orthorhombic Ba<sub>2</sub>GaN (No. 62) was studied in r²SCAN, where its heat of formation equals -0.6 eV per atom.
Within HSE06, orthorhombic SiTe (No. 36) is found to have a hole Fermi surface complexity factor (HSE06) of 2.9, a m<sub>h</sub>* in the lightest direction (HSE06) of 0.31 m_0, a HSE06 hole effective mass along the heaviest direction of 2.16 m_0, a minimum vertical separation between the two highest valence bands near the VBM (HSE06) of 0.44 eV, an assured hole complexity factor calculated with the HSE06 hybrid functional of 2.8 and an assured DOS mass m<sub>d</sub>* for holes from HSE06 of 1.24 m_0.
Within r²SCAN, triclinic PdCuGe<sub>24</sub>Si<sub>32</sub>P<sub>6</sub> (No. 1) is found to have a heat of formation of 0.0 eV per atom.
Within r2SCAN+rVV10, tetragonal ThSnSe (No. 129) is found to have a volumetric mass density of 9.03 g cm⁻³, a decomposition energy (negative if stable) of -98 meV/atom, a cohesive energy of the solid of 5.61 eV per atom and a DOS(E<sub>F</sub>) of 0.22 per eV per atom.